Computed values

## 4H-SiC, magnesium–silicon defect pair (Mg_Si–Si_C), 4H polytype, charge +3, spin 1/2, on the quasi-cubic site of C and the quasi-cubic site of Si, about Cs symmetry, nucleus: Mg with 3 C at 2.15 to 2.52 Å and 3 Si at 2.37 to 2.39 Å, part of the defect, 2.37 Å from the atom with the most spin
PBEsol on HSE06 geometries results
net spin on the atom (in its Voronoi cell): 0.121 electrons

## bixbyite In2O3 (Ia-3), substitutional tellurium impurity at the oxygen site, charge +1, spin 1/2, about C1 symmetry, nucleus: Te with 1 O at 2.25 Å and 4 In at 2.55 to 3.06 Å, part of the defect and with the most spin
DFT-HSE06 results
remark: this charge is never the stable one
net spin on the atom (in its Voronoi cell): 0.356 electrons
net s spin on the atom (in its PAW sphere): 0.029 electrons
net p spin on the atom (in its PAW sphere): 0.241 electrons
net d spin on the atom (in its PAW sphere): 0.023 electrons

## zinc-blende GaP (F-43m), Au on Ga's site, charge +1, spin 3/2, about Td symmetry, nucleus: Ga with 4 P at 2.36 Å, 6.67 Å from the atom with the most spin, mean of 12 alike
DFT-HSE06 results
remark: the ground state is unsure
net spin on the atom (in its Voronoi cell): -0.001 electrons
net s spin on the atom (in its PAW sphere): -0.001 electrons
net p spin on the atom (in its PAW sphere): -0.002 electrons
net d spin on the atom (in its PAW sphere): 0.001 electrons

## monoclinic ZrO2, yttrium–vacancy defect pair (Y_Zr–V_O), charge 0, spin 1/2, on the O site with 3 Zr at a mean 2.09 Å, about C1 symmetry, nucleus: Zr with 6 O at 2.04 to 2.26 Å, with the most spin
DD-PBE0 on HSE06 geometries results
net spin on the atom (in its Voronoi cell): 0.305 electrons

## m-HfO2, aluminum–tungsten defect pair (Al_Hf–W_Hf), charge -2, spin 3/2, about C1 symmetry, nucleus: W with 6 O at 2.02 to 2.23 Å, part of the defect and with the most spin
DFT-HSE06 results
net spin on the atom (in its Voronoi cell): 2.273 electrons
net s spin on the atom (in its PAW sphere): 0.109 electrons
net p spin on the atom (in its PAW sphere): 0.005 electrons
net d spin on the atom (in its PAW sphere): 2.107 electrons
net f spin on the atom (in its PAW sphere): 0.002 electrons

## α-quartz SiO2 (P3221), S on O's site next to Sn on Si's site, charge -1, spin 1/2, about C1 symmetry, nucleus: Si with 4 O at 1.57 to 1.63 Å, 3.37 Å from the atom with the most spin
r2SCAN on HSE06 geometries results
net spin on the atom (in its Voronoi cell): 0.002 electrons

## zircon-type HfSiO4, aluminum–nitrogen defect pair (Al_Si–N_O), charge +3, spin 1/2, about C1 symmetry, nucleus: Si with 4 O at 1.62 to 1.64 Å, 3.02 Å from the atom with the most spin
r2SCAN on HSE06 geometries results
net spin on the atom (in its Voronoi cell): 0.001 electrons

## diamond cubic Si (Fd-3m), S on Si's site next to interstitial N, charge 0, spin 1/2, about Cs symmetry, nucleus: Si with 1 S at 2.34 Å and 3 Si at 2.34 to 2.36 Å, with the most spin, mean of 2 alike
DFT-HSE06 results
remark: the cell is far too small for this state
net spin on the atom (in its Voronoi cell): 0.086 electrons
net s spin on the atom (in its PAW sphere): 0.005 electrons
net p spin on the atom (in its PAW sphere): 0.025 electrons
net d spin on the atom (in its PAW sphere): 0.001 electrons

## zinc-blende InP (F-43m), N on P's site next to interstitial H, charge 0, spin 1/2, about C3v symmetry, nucleus: In with 1 H at 2.32 Å and 3 P at 2.55 Å, with the most spin
DFT-HSE06 results
net spin on the atom (in its Voronoi cell): 0.266 electrons
net s spin on the atom (in its PAW sphere): 0.088 electrons
net p spin on the atom (in its PAW sphere): 0.231 electrons
net d spin on the atom (in its PAW sphere): 0.005 electrons

## wurtzite GaN (P63mc), interstitial Rh, charge +1, spin 1, about C3v symmetry, nucleus: Rh with 6 N at 2.22 to 2.43 Å and 6 Ga at 2.29 to 2.61 Å, part of the defect and with the most spin
DD-PBE0 on HSE06 geometries results
net spin on the atom (in its Voronoi cell): 1.375 electrons

## A-type La2O3, hafnium–hafnium defect pair (Hf_La–Hf_La), charge -1, spin 1/2, about C1 symmetry, nucleus: La with 7 O at 2.31 to 2.79 Å, 3.84 Å from the atom with the most spin
PBEsol on HSE06 geometries results
remark: this charge is never the stable one; the cell is far too small for this state
net spin on the atom (in its Voronoi cell): 0.007 electrons

## rutile TiO2 (P42/mnm), Ru on Ti's site, charge 0, spin 1, about D2h symmetry, nucleus: O with 3 Ti at 1.91 to 1.99 Å, 5.39 Å from the atom with the most spin, mean of 4 alike
r2SCAN on HSE06 geometries results
net spin on the atom (in its Voronoi cell): 0.004 electrons

## diamond-cubic Ge, substitutional chromium impurity, at the measured lattice, charge -1, spin 3/2, about C3v symmetry, nucleus: Ge with 4 Ge at 2.43 to 2.45 Å, 6.12 Å from the atom with the most spin, mean of 3 alike
r2SCAN on HSE06 geometries results
remark: may be spin-contaminated; sensitive to the k-mesh
net spin on the atom (in its Voronoi cell): 0.005 electrons

## zinc-blende GaAs, substitutional vanadium impurity at the gallium site, charge 0, spin 1, about Td symmetry, nucleus: Ga with 4 As at 2.45 to 2.46 Å, 4.02 Å from the atom with the most spin, mean of 12 alike
DFT-HSE06 results
net spin on the atom (in its Voronoi cell): 0.005 electrons
net s spin on the atom (in its PAW sphere): 0.003 electrons
net p spin on the atom (in its PAW sphere): 0.004 electrons
net d spin on the atom (in its PAW sphere): -0.001 electrons

## cubic diamond (C), substitutional yttrium impurity, charge +2, spin 3/2, about C3v symmetry, nucleus: C with 3 C at 1.48 to 1.51 Å and 1 Y at 2.00 Å, with the most spin, mean of 3 alike
r2SCAN on HSE06 geometries results
remark: the ground state is unsure
net spin on the atom (in its Voronoi cell): 0.557 electrons

## zircon (ZrSiO4), fluorine–vacancy defect pair (F_O–V_O), charge -2, spin 1/2, about Cs symmetry, nucleus: F with 2 Zr at 2.08 to 2.26 Å, part of the defect, 4.32 Å from the atom with the most spin
PBEsol on HSE06 geometries results
net spin on the atom (in its Voronoi cell): 0.000 electrons

## C-type Y2O3, fluorine–hydrogen defect pair (F_O–H_i), charge -1, spin 1/2, about C1 symmetry, nucleus: O with 4 Y at 2.22 to 2.30 Å, 4.05 Å from the atom with the most spin
r2SCAN on HSE06 geometries results
net spin on the atom (in its Voronoi cell): 0.063 electrons

## wurtzite AlN (P63mc), magnesium–yttrium defect pair (Mg_Al–Y_Al), charge 0, spin 1/2, about Cs symmetry, nucleus: Al with 4 N at 1.87 to 1.90 Å, 4.52 Å from the atom with the most spin, mean of 2 alike
PBEsol on HSE06 geometries results
net spin on the atom (in its Voronoi cell): 0.004 electrons

## HfZrO4 (Pc), lanthanum–tantalum defect pair (La_Zr–Ta_Hf), polar orthorhombic phase, Hf and Zr in alternate (001) planes, charge +1, spin 1/2, about C1 symmetry, nucleus: Hf with 7 O at 2.01 to 2.33 Å, 2.08 Å from the atom with the most spin
PBEsol on HSE06 geometries results
remark: a lower, rearranged state exists
net spin on the atom (in its Voronoi cell): -0.007 electrons

## zinc-blende SiGe (F-43m), substitutional manganese impurity at the silicon site, an ordered alloy, charge -1, spin 2, about Cs symmetry, nucleus: Si with 4 Ge at 2.37 to 2.41 Å, 3.95 Å from the atom with the most spin, mean of 3 alike
DFT-HSE06 results
remark: may be spin-contaminated
net spin on the atom (in its Voronoi cell): 0.010 electrons
net s spin on the atom (in its PAW sphere): 0.003 electrons
net p spin on the atom (in its PAW sphere): 0.004 electrons

## theta-Al2O3, hafnium–hydrogen defect pair (Hf_Al–H_i), charge +1, spin 1/2, on the Al site with 6 O at a mean 1.93 Å, about Cs symmetry, nucleus: Hf with 6 O at 2.02 to 2.22 Å and 1 H at 2.48 Å, part of the defect, 2.48 Å from the atom with the most spin
PBEsol on HSE06 geometries results
remark: this charge is never the stable one
net spin on the atom (in its Voronoi cell): 0.180 electrons